RuAl(110) (clean surface), surface Ru atom (bonded to 6 Al and 4 Ru, and to Cl of the adsorbate; 0.2 Å above the adsorbate-free surface's top heavy atom; one of 3 alike) beside intact adsorbed SnCl4, adsorbed at a surface density of 1.00 × 10¹⁴ per cm²
functional: r2SCAN+rVV10
remark: partly dissociated, with a bond stretched by over 18%; at best metastable, as a reacted form is lower
min. Ru-Al bond distance: 2.57 Å
largest bonded Ru–Al distance: 2.67 Å
minimum bond distance r_min(Ru–Ru): 2.96 Å
Ru-Ru bond length (max): 3.09 Å
Ru–Cl(ads) bond length: 2.40 Å